First-principles data

| Formula | Case | Theory | Remark | Result |
|---|---|---|---|---|
| bare CoSi2(111), ending in a Si-Co-Si trilayer | Cl atom (in BCl2; bonded to B, and to Si of the surface) of reacted BCl3 (split into BCl2 (on Co and Si) and Cl (on Co and Si)), coverage 0.91 per nm² | PBEsol ΔSCF on r2SCAN+rVV10 geometries | not checked against measurements; other products may be lower | core-level Cl 2p3/2 binding-energy shift (relative to Cl bonded to B in gaseous BCl3, after adding the adsorbate-free surface's work function) -2.39 eV |
| uncovered (111) face of rhodium | Cl atom (in Cl3Si; bonded to Si, and to Rh of the surface; one of 2 alike) of reacted SiCl4 (split into Cl3Si (on Rh) and Cl (on Rh)), 1.01 nm⁻² coverage | RPBE ΔSCF on r2SCAN+rVV10 geometries | not checked against measurements; other products may be lower | core-level Cl 2p3/2 binding-energy shift (relative to Cl bonded to Si in gaseous SiCl4, after adding the adsorbate-free surface's work function) -2.56 eV |
| α-cristobalite SiO2(101) with 4.9 single silanols per nm² | Cl atom (in Cl2HMoO2; bonded to Mo; accepting an H bond from O; one of 2 alike) of the adsorbed product of the step O-MoOCl3* + H2O → O-MoOCl2(OH)* + HCl (earlier: MoOCl4 binds at O-H and loses Cl as HCl), coverage 0.61 per nm² | PBEsol ΔSCF on r2SCAN+rVV10 geometries | not checked against measurements; the product may have lower forms | core-level Cl 2p3/2 binding-energy shift (relative to Cl bonded to Mo in gaseous MoOCl4) -1.37 eV |
| bare (100) face of MgO | Cl atom (bonded to Zr, and to Mg of the surface; one of 4 alike) of intact adsorbed ZrCl4, 0.71 nm⁻² coverage | r2SCAN ΔSCF on r2SCAN+rVV10 geometries | not checked against measurements; a bond of the surface opens | core-level Cl 2p3/2 binding-energy shift (relative to Cl bonded to Zr in gaseous ZrCl4) -2.56 eV; initial-state part of the Cl 2p3/2 shift (relative to Cl bonded to Zr in gaseous ZrCl4) -1.67 eV; final-state (screening) part of the Cl 2p3/2 shift (relative to Cl bonded to Zr in gaseous ZrCl4) -0.89 eV |
| Mo(110)-(2×1) with 0.5 ML of O in threefold hollow sites | Cl atom (in CH3AlCl; bonded to Al, and to Mo of the surface) of reacted AlMe2Cl (split into CH3AlCl (on Mo and O) and CH3 (on Mo)), 0.89 nm⁻² coverage | RPBE ΔSCF on r2SCAN+rVV10 geometries | not checked against measurements; other products may be lower | core-level Cl 2p3/2 binding-energy shift (relative to Cl bonded to Al in gaseous AlMe2Cl, after adding the adsorbate-free surface's work function) -1.06 eV |
| clean (-111)-oriented monoclinic ZrO2 surface | Cl atom (bonded to Zr of the surface) of reacted HCl (split into Cl (on Zr) and H (on O)), 0.75 nm⁻² coverage | PBEsol ΔSCF on r2SCAN+rVV10 geometries | not checked against measurements; other products may be lower | core-level Cl 2p3/2 binding-energy shift (relative to Cl bonded to H in gaseous HCl) -4.08 eV |
| dimerized Si(100) (2×1) with a monolayer of Cl, one on each dimer atom | Cl atom (bonded to Si of the surface) of reacted ClF3 (split into Cl (on Si) and 3 × F (on Si)), 0.85 nm⁻² coverage | PBEsol ΔSCF on r2SCAN+rVV10 geometries | not checked against measurements; other products may be lower | core-level Cl 2p3/2 binding-energy shift (relative to Cl bonded to 3 F in gaseous ClF3) -8.41 eV |
| bare RuAl(110) | Cl atom (bonded to Al, and to Ru of the surface) of intact adsorbed AlMe2Cl, coverage 1.00 per nm² | r2SCAN ΔSCF on r2SCAN+rVV10 geometries | not checked against measurements; at best metastable, as a reacted form is lower | core-level Cl 2p3/2 binding-energy shift (relative to Cl bonded to Al in gaseous AlMe2Cl, after adding the adsorbate-free surface's work function) -1.88 eV; initial-state part of the Cl 2p3/2 shift (relative to Cl bonded to Al in gaseous AlMe2Cl, after adding the adsorbate-free surface's work function) 0.94 eV; final-state (screening) part of the Cl 2p3/2 shift (relative to Cl bonded to Al in gaseous AlMe2Cl, after adding the adsorbate-free surface's work function) -2.82 eV |
| F/a-Al2O3 at 7.2 F atoms nm⁻² | Cl atom (bonded to Ti; Cl-Ti 2.25 Å) of intact adsorbed TiCl4, 0.90 nm⁻² coverage | r2SCAN ΔSCF on r2SCAN+rVV10 geometries | not checked against measurements; one small patch, and a learned potential made the glass; the surface is metastable, as it has a lower form; partly dissociated, with a bond stretched by over 18%; a bond of the surface opens | core-level Cl 2p3/2 binding-energy shift (relative to Cl bonded to Ti in gaseous TiCl4) -1.26 eV; initial-state part of the Cl 2p3/2 shift (relative to Cl bonded to Ti in gaseous TiCl4) -0.40 eV; final-state (screening) part of the Cl 2p3/2 shift (relative to Cl bonded to Ti in gaseous TiCl4) -0.86 eV |
| surface-hydroxylated bixbyite-structured Y2O3(111) bearing 3.1 bridge-bonded OH per nm² | Cl atom (in Cl3Hf; bonded to Hf, and to Y of the surface) of the adsorbed product of the step O-H* + HfCl4 → O-HfCl3* + HCl, 0.52 nm⁻² coverage | HSE06 ΔSCF on r2SCAN+rVV10 geometries | not checked against measurements; the product may have lower forms | core-level Cl 2p3/2 binding-energy shift (relative to Cl bonded to Hf in gaseous HfCl4) -3.33 eV |
| pristine (001) facet of C54-type TiSi2 | Cl atom (bonded to Si; one of 2 alike) of intact adsorbed SiH2Cl2, 0.64 nm⁻² coverage | PBEsol ΔSCF on r2SCAN+rVV10 geometries | not checked against measurements; the thin slab distorts; the surface is metastable, as it has a lower form; at best metastable, as a reacted form is lower | core-level Cl 2p3/2 binding-energy shift (relative to Cl bonded to Si in gaseous SiH2Cl2, after adding the adsorbate-free surface's work function) -3.79 eV |
| bare (10-10) face of AlN | Cl atom (in Cl3Si; bonded to Si; one of 2 alike) of reacted SiCl4 (split into Cl3Si (on Al and N) and Cl (on Al)), 1.08 nm⁻² coverage | r2SCAN ΔSCF on r2SCAN+rVV10 geometries | not checked against measurements; other products may be lower | core-level Cl 2p3/2 binding-energy shift (relative to Cl bonded to Si in gaseous SiCl4) -1.80 eV; initial-state part of the Cl 2p3/2 shift (relative to Cl bonded to Si in gaseous SiCl4) -0.54 eV; final-state (screening) part of the Cl 2p3/2 shift (relative to Cl bonded to Si in gaseous SiCl4) -1.26 eV |